Computed values

According to GGA-PBE, rhombohedral Sc2In2Al3GaO12 (space group R3) (remark: doubtful) has a directionally averaged hole effective mass (harmonic mean) of 3.085 m₀. At the GGA-PBEsol level, trigonal MgCdZn2S4 (space group P3m1) shows a directionally averaged hole effective mass (harmonic mean) of 0.499 m₀, a shear modulus (VRH average) of 22.71 GPa, a Young's modulus (Voigt–Reuss–Hill average) of 61.25 GPa, an elastic tensor component C11 of 98.02 GPa and an elastic tensor component C12 of 51.92 GPa.